Within r2SCAN+rVV10, the (10-10) facet of tantalum chromium nitride (TaCrN) [P31m, trigonal] (4.4 Å thick film) is found to have a work function of 3.9 eV. Within r2SCAN meta-GGA, neutral aluminum on the indium site (Al_In) in InAl3PAs3 [P3m1, trigonal] (32-atom supercell, referenced to the pure elements) is found to have a defect formation enthalpy ΔHf of -0.8 eV.